First-principles data

harmonic transition-state theory on optB88-vdW//rev-vdW-DF2 gives P2* cracking to 2 atomic P* on a CoAl(110) slab with an Al/Co mixed termination (remark: the same calculation in rev-vdW-DF2 missed its lab check on barriers; the saddle has no imaginary mode on a rigid slab) a log10 of the forward rate constant in s⁻¹ (200 °C) of 11.1, a log10 of the forward rate constant in s⁻¹ (300 °C) of 11.4, a log10 of the forward rate constant in s⁻¹ (400 °C) of 11.6 and a log10 of the backward rate constant in s⁻¹ (300 °C, per site at unit coverages) of 4.9.

harmonic transition-state theory on RPBE//rev-vdW-DF2 predicts that the reaction RuCp2* + O* → Ru(cyclo[CCHCHCHCH])(Cp)* + OH* on Ru(10-15) (remark: a lower minimum lies just before the saddle) has a log10 of the forward rate constant in s⁻¹ (200 °C, per site at unit coverages) of 1.5, a log10 of the forward rate constant in s⁻¹ (300 °C, per site at unit coverages) of 3.5 and a log10 of the forward rate constant in s⁻¹ (400 °C, per site at unit coverages) of 5.0.

harmonic transition-state theory on optB88-vdW//rev-vdW-DF2 gives the reaction Ti(N(CH3)2)Cl* → Ti(N(CH3)2)* + Cl* on Si-terminated C54-TiSi2(111) (remark: the same calculation in rev-vdW-DF2 missed its lab check on barriers) a log10 of the forward rate constant in s⁻¹ (200 °C) of 5.3, a log10 of the forward rate constant in s⁻¹ (300 °C) of 6.8, a log10 of the forward rate constant in s⁻¹ (400 °C) of 7.8 and a log10 of the backward rate constant in s⁻¹ (300 °C, per site at unit coverages) of 11.5.

harmonic transition-state theory on RPBE//rev-vdW-DF2 gives iodine loss from adsorbed SiI<sub>2</sub>CH<sub>2</sub>CHCH<sub>2</sub> (SiI<sub>2</sub>CH<sub>2</sub>CHCH<sub>2</sub>* → SiICH<sub>2</sub>CHCH<sub>2</sub>* + I*) on the Ni/Si-terminated NiSi(010) slab with bulk axes b < a < c a log10 of the forward rate constant in s⁻¹ (200 °C) of 8.9, a log10 of the forward rate constant in s⁻¹ (300 °C) of 9.5, a log10 of the forward rate constant in s⁻¹ (400 °C) of 9.9 and a log10 of the backward rate constant in s⁻¹ (300 °C, per site at unit coverages) of 7.1.

harmonic transition-state theory on rev-vdW-DF2 gives the elementary step CC(O)CHC(C)O* + * → CHC(C)O* + CCO* on Rh(211) (remark: this method missed its lab check on barriers) a log10 of the forward rate constant in s⁻¹ (200 °C) of 0.2, a log10 of the forward rate constant in s⁻¹ (300 °C) of 2.7, a log10 of the forward rate constant in s⁻¹ (400 °C) of 4.5 and a log10 of the backward rate constant in s⁻¹ (300 °C, per site at unit coverages) of 1.4.

harmonic transition-state theory on optB88-vdW//rev-vdW-DF2 gives the reaction Ti(N(CH3)2)Cl2* → Ti(N(CH3)2)Cl* + Cl* on Al-terminated Al3Ti(110) (remark: the same calculation in rev-vdW-DF2 missed its lab check on barriers) a log10 of the forward rate constant in s⁻¹ (200 °C) of 7.7, a log10 of the forward rate constant in s⁻¹ (300 °C) of 8.6 and a log10 of the forward rate constant in s⁻¹ (400 °C) of 9.1.

harmonic transition-state theory on RPBE//rev-vdW-DF2 gives the reaction Al(C2H5)Cl* → Al(C2H5)* + Cl* on Al/Ni-terminated NiAl(110) (remark: no saddle was found on the path) a log10 of the forward rate constant in s⁻¹ (200 °C) of 8.3, a log10 of the forward rate constant in s⁻¹ (300 °C) of 9.2 and a log10 of the forward rate constant in s⁻¹ (400 °C) of 9.9.

harmonic transition-state theory on rev-vdW-DF2 gives the reaction CHCHC* → CHC* + CH* on Si-terminated tetragonal MoSi2(112) (remark: this method missed its lab check on barriers; a much lower path may exist) a log10 of the forward rate constant in s⁻¹ (200 °C) of -11.3, a log10 of the forward rate constant in s⁻¹ (300 °C) of -7.0 and a log10 of the forward rate constant in s⁻¹ (400 °C) of -4.0.

harmonic transition-state theory on RPBE//rev-vdW-DF2 gives the dissociation of CH<sub>2</sub>C* into CHC* and H* on the Si-terminated TiSi(210) surface (lattice parameters b < c < a) a log10 of the forward rate constant in s⁻¹ (200 °C) of 1.9, a log10 of the forward rate constant in s⁻¹ (300 °C) of 3.9, a log10 of the forward rate constant in s⁻¹ (400 °C) of 5.3 and a log10 of the backward rate constant in s⁻¹ (300 °C, per site at unit coverages) of 7.9.

harmonic transition-state theory on optB88-vdW//rev-vdW-DF2 predicts that the surface reaction Al(CH<sub>2</sub>CHCH<sub>2</sub>)Cl_ads → Al(CH<sub>2</sub>CHCH<sub>2</sub>)_ads + Cl_ads on IrAl(110), Al/Ir termination (remark: the same calculation in rev-vdW-DF2 missed its lab check on barriers) has a log10 of the forward rate constant in s⁻¹ (200 °C) of 4.2, a log10 of the forward rate constant in s⁻¹ (300 °C) of 5.7, a log10 of the forward rate constant in s⁻¹ (400 °C) of 6.9 and a log10 of the backward rate constant in s⁻¹ (300 °C, per site at unit coverages) of 13.1.

harmonic transition-state theory on optB88-vdW//rev-vdW-DF2 predicts that the reaction Ir(acac)* + O* → Ir(CH3C(O)CC(CH3)O)* + OH* on Ir(211) (acac: acetylacetonate) (remark: the same calculation in rev-vdW-DF2 missed its lab check on barriers) has a log10 of the forward rate constant in s⁻¹ (200 °C, per site at unit coverages) of -2.8, a log10 of the forward rate constant in s⁻¹ (300 °C, per site at unit coverages) of 0.0, a log10 of the forward rate constant in s⁻¹ (400 °C, per site at unit coverages) of 2.0 and a log10 of the backward rate constant in s⁻¹ (300 °C, per site at unit coverages) of 0.1.

harmonic transition-state theory on RPBE//rev-vdW-DF2 gives the surface reaction CH<sub>3</sub>CC_ads → CH<sub>2</sub>CC_ads + H_ads on RhAl(110), Al/Rh termination a log10 of the forward rate constant in s⁻¹ (200 °C) of 0.9, a log10 of the forward rate constant in s⁻¹ (300 °C) of 3.0, a log10 of the forward rate constant in s⁻¹ (400 °C) of 4.5 and a log10 of the backward rate constant in s⁻¹ (300 °C, per site at unit coverages) of 7.5.

harmonic transition-state theory on RPBE//rev-vdW-DF2 gives the elementary step SiH<sub>3</sub>Cl* + * → SiH<sub>2</sub>Cl* + H* on CoSi<sub>2</sub>(111) with Si termination (remark: DFT didn't follow the whole path; the reactant is unbound in this method, so this means little) a log10 of the forward rate constant in s⁻¹ (200 °C) of 8.7, a log10 of the forward rate constant in s⁻¹ (300 °C) of 9.4 and a log10 of the forward rate constant in s⁻¹ (400 °C) of 9.9.

harmonic transition-state theory on optB88-vdW//rev-vdW-DF2 predicts that the surface reaction CH<sub>3</sub>NCH<sub>2</sub>CHN(CH<sub>2</sub>)CH<sub>3</sub>_ads → CH<sub>3</sub>N(CH<sub>2</sub>)CHCHNCH<sub>3</sub>_ads + H_ads on CoSi(100), Co/Si termination (remark: the same calculation in rev-vdW-DF2 missed its lab check on barriers) has a log10 of the forward rate constant in s⁻¹ (200 °C) of 3.2, a log10 of the forward rate constant in s⁻¹ (300 °C) of 5.0, a log10 of the forward rate constant in s⁻¹ (400 °C) of 6.3 and a log10 of the backward rate constant in s⁻¹ (300 °C, per site at unit coverages) of 3.2.

harmonic transition-state theory on RPBE//rev-vdW-DF2 predicts that Ta(NH)Br<sub>3</sub>* dissociation to TaNBr<sub>3</sub>* + H* over ε-TaN(10-11) with N termination has a log10 of the forward rate constant in s⁻¹ (200 °C) of 8.0, a log10 of the forward rate constant in s⁻¹ (300 °C) of 9.0, a log10 of the forward rate constant in s⁻¹ (400 °C) of 9.6 and a log10 of the backward rate constant in s⁻¹ (300 °C, per site at unit coverages) of -3.5.

harmonic transition-state theory on r²SCAN+rVV10//rev-vdW-DF2 predicts that loss of one F atom from adsorbed SiFI₂ to the surface, forming SiI₂* and F*, on Si-terminated NbSi₂(101̄2) (remark: the same calculation in rev-vdW-DF2 missed its lab check on barriers) has a log10 of the forward rate constant in s⁻¹ (200 °C) of 5.9, a log10 of the forward rate constant in s⁻¹ (300 °C) of 7.1 and a log10 of the forward rate constant in s⁻¹ (400 °C) of 7.9.